When Ca$_2$GeIr$_2$ in C2/c is calculated with DFT-r2SCAN, the second-order elastic constant C$_{44}$ is 34.5 GPa, the second-order elastic constant C$_{55}$ is 48.4 GPa, the second-order elastic constant C$_{66}$ is 56.0 GPa, the second-order elastic constant C$_{15}$ is -25.2 GPa, the second-order elastic constant C$_{25}$ is -3.0 GPa and the second-order elastic constant C$_{35}$ is -13.5 GPa. We ran r2SCAN+rVV10 on NiPS$_4$ in P-1 and found that its second-order elastic constant C$_{11}$ is 15.0 GPa, its second-order elastic constant C$_{12}$ is 13.0 GPa, its second-order elastic constant C$_{13}$ is 9.8 GPa, its second-order elastic constant C$_{22}$ is 47.6 GPa, its second-order elastic constant C$_{23}$ is 33.6 GPa and its second-order elastic constant C$_{33}$ is 40.6 GPa. We ran DFT-r2SCAN on Sr2MgZn2 in Immm and found that its second-order elastic constant C$_{11}$ is 50.2 GPa, its second-order elastic constant C$_{12}$ is 21.3 GPa, its second-order elastic constant C$_{13}$ is 26.6 GPa, its second-order elastic constant C$_{22}$ is 45.1 GPa, its second-order elastic constant C$_{23}$ is 20.6 GPa and its second-order elastic constant C$_{33}$ is 40.5 GPa. When Mo$_2$RhTa$_6$ in C2/m is calculated with DFT-r2SCAN, the second-order elastic constant C$_{11}$ is 371 GPa, the second-order elastic constant C$_{12}$ is 170 GPa, the second-order elastic constant C$_{13}$ is 157 GPa, the second-order elastic constant C$_{22}$ is 376 GPa, the second-order elastic constant C$_{23}$ is 171 GPa and the second-order elastic constant C$_{33}$ is 372 GPa. When Mg(BF4)2 in C2/m is calculated with r2SCAN+rVV10, the second-order elastic constant C$_{46}$ is -18.6 GPa. We ran r2SCAN+U on AsCo$_3$O$_8$ in C2/m and found that its second-order elastic constant C$_{44}$ is 89.3 GPa, its second-order elastic constant C$_{55}$ is 81.7 GPa, its second-order elastic constant C$_{66}$ is 73.3 GPa, its second-order elastic constant C$_{15}$ is -22.1 GPa, its second-order elastic constant C$_{25}$ is 21.9 GPa and its second-order elastic constant C$_{35}$ is 1.1 GPa. We ran DFT-r2SCAN on PdRh$_5$Te$_8$ in F-43m and found that its second-order elastic constant C$_{11}$ is 114 GPa, its second-order elastic constant C$_{12}$ is 86.7 GPa and its second-order elastic constant C$_{44}$ is 27.9 GPa. We ran r2SCAN+U on BaZnCo2F8 in P-1 and found that its second-order elastic constant C$_{11}$ is 70.6 GPa, its second-order elastic constant C$_{12}$ is 42.2 GPa, its second-order elastic constant C$_{13}$ is 48.4 GPa, its second-order elastic constant C$_{22}$ is 89.3 GPa, its second-order elastic constant C$_{23}$ is 47.0 GPa and its second-order elastic constant C$_{33}$ is 91.7 GPa. When MnRh$_3$Ti$_2$ in P4/mmm is calculated with DFT-r2SCAN, the second-order elastic constant C$_{11}$ is 236 GPa, the second-order elastic constant C$_{12}$ is 201 GPa, the second-order elastic constant C$_{13}$ is 138 GPa, the second-order elastic constant C$_{33}$ is 282 GPa, the second-order elastic constant C$_{44}$ is 76.3 GPa and the second-order elastic constant C$_{66}$ is 89.8 GPa. When Co$_2$P$_2$Sm in I4/mmm is calculated with DFT-r2SCAN, the second-order elastic constant C$_{11}$ is 311 GPa, the second-order elastic constant C$_{12}$ is 70.1 GPa, the second-order elastic constant C$_{13}$ is 88.8 GPa, the second-order elastic constant C$_{33}$ is 186 GPa, the second-order elastic constant C$_{44}$ is 122 GPa and the second-order elastic constant C$_{66}$ is 108 GPa. When IrPtSe$_4$ in P2/m is calculated with r2SCAN+rVV10, the second-order elastic constant C$_{11}$ is 68.0 GPa, the second-order elastic constant C$_{12}$ is 35.0 GPa, the second-order elastic constant C$_{13}$ is 34.7 GPa, the second-order elastic constant C$_{22}$ is 187 GPa, the second-order elastic constant C$_{23}$ is 70.0 GPa and the second-order elastic constant C$_{33}$ is 187 GPa. We ran DFT-r2SCAN on PrSn$_3$ in Pm-3m and found that its second-order elastic constant C$_{11}$ is 75.6 GPa, its second-order elastic constant C$_{12}$ is 52.9 GPa and its second-order elastic constant C$_{44}$ is 30.8 GPa. When CaHfRh$_4$Si$_4$ in P4/mmm is calculated with DFT-r2SCAN, the second-order elastic constant C$_{11}$ is 278 GPa, the second-order elastic constant C$_{12}$ is 134 GPa, the second-order elastic constant C$_{13}$ is 101 GPa, the second-order elastic constant C$_{33}$ is 270 GPa, the second-order elastic constant C$_{44}$ is 84.8 GPa and the second-order elastic constant C$_{66}$ is 134 GPa. We ran DFT-r2SCAN on BaO$_3$Zr in I4/mcm and found that its second-order elastic constant C$_{11}$ is 279 GPa, its second-order elastic constant C$_{12}$ is 97.7 GPa, its second-order elastic constant C$_{13}$ is 92.0 GPa, its second-order elastic constant C$_{33}$ is 318 GPa, its second-order elastic constant C$_{44}$ is 89.0 GPa and its second-order elastic constant C$_{66}$ is 116 GPa. We ran r2SCAN+rVV10 on AgSTe in P1 and found that its second-order elastic constant C$_{44}$ is 8.9 GPa, its second-order elastic constant C$_{55}$ is 20.4 GPa, its second-order elastic constant C$_{66}$ is 11.8 GPa, its second-order elastic constant C$_{14}$ is 4.4 GPa, its second-order elastic constant C$_{15}$ is 1.7 GPa and its second-order elastic constant C$_{16}$ is 3.7 GPa. When Sc12C5O in C2/m is calculated with DFT-r2SCAN, the second-order elastic constant C$_{44}$ is 18.5 GPa, the second-order elastic constant C$_{55}$ is 18.6 GPa, the second-order elastic constant C$_{66}$ is 78.7 GPa, the second-order elastic constant C$_{15}$ is 11.9 GPa, the second-order elastic constant C$_{25}$ is -11.8 GPa and the second-order elastic constant C$_{35}$ is 0.0 GPa. We ran DFT-r2SCAN on SZn in P3m1 and found that its second-order elastic constant C$_{11}$ is 130 GPa, its second-order elastic constant C$_{12}$ is 59.9 GPa, its second-order elastic constant C$_{13}$ is 45.1 GPa, its second-order elastic constant C$_{33}$ is 147 GPa, its second-order elastic constant C$_{44}$ is 30.6 GPa and its second-order elastic constant C$_{14}$ is 0.0 GPa. When Al$_4$AuNi$_5$ in P4/mmm is calculated with DFT-r2SCAN, the second-order elastic constant C$_{11}$ is 221 GPa, the second-order elastic constant C$_{12}$ is 156 GPa, the second-order elastic constant C$_{13}$ is 161 GPa, the second-order elastic constant C$_{33}$ is 214 GPa, the second-order elastic constant C$_{44}$ is 122 GPa and the second-order elastic constant C$_{66}$ is 118 GPa. When Gd$_3$O$_7$Sb in Cmcm is calculated with DFT-r2SCAN, the second-order elastic constant C$_{44}$ is 102 GPa, the second-order elastic constant C$_{55}$ is 91.9 GPa and the second-order elastic constant C$_{66}$ is 83.6 GPa. When Fe$_3$Li$_2$O$_{14}$P$_4$ in P2$_1$/c is calculated with r2SCAN+U, the second-order elastic constant C$_{11}$ is 141 GPa, the second-order elastic constant C$_{12}$ is 51.4 GPa, the second-order elastic constant C$_{13}$ is 49.8 GPa, the second-order elastic constant C$_{22}$ is 132 GPa, the second-order elastic constant C$_{23}$ is 59.8 GPa and the second-order elastic constant C$_{33}$ is 132 GPa. We ran DFT-r2SCAN on Pd$_3$Sc$_2$Si$_2$ in Pbam and found that its second-order elastic constant C$_{11}$ is 200 GPa, its second-order elastic constant C$_{12}$ is 106 GPa, its second-order elastic constant C$_{13}$ is 108 GPa, its second-order elastic constant C$_{22}$ is 266 GPa, its second-order elastic constant C$_{23}$ is 96.3 GPa and its second-order elastic constant C$_{33}$ is 246 GPa. We ran DFT-r2SCAN on CaPd3O6 in Cmmm and found that its second-order elastic constant C$_{44}$ is 37.8 GPa, its second-order elastic constant C$_{55}$ is 51.4 GPa and its second-order elastic constant C$_{66}$ is 95.4 GPa. When HfRuSn in P-62m is calculated with DFT-r2SCAN, the second-order elastic constant C$_{11}$ is 258 GPa, the second-order elastic constant C$_{12}$ is 186 GPa, the second-order elastic constant C$_{13}$ is 106 GPa, the second-order elastic constant C$_{33}$ is 248 GPa and the second-order elastic constant C$_{44}$ is 91.6 GPa. When Pd$_4$Pt$_5$Zn$_2$ in C2/m is calculated with DFT-r2SCAN, the second-order elastic constant C$_{11}$ is 315 GPa, the second-order elastic constant C$_{12}$ is 153 GPa, the second-order elastic constant C$_{13}$ is 176 GPa, the second-order elastic constant C$_{22}$ is 313 GPa, the second-order elastic constant C$_{23}$ is 173 GPa and the second-order elastic constant C$_{33}$ is 279 GPa.